r²SCAN predicts that electron self-trapping in CaGeSiO5 in C2/c, no. 15 has an EST of 0.30 eV, a depth of the level below the bottom of the conduction band of 1.99 eV, a lattice deformation energy of 1.69 eV and a hopping barrier of 0.29 eV.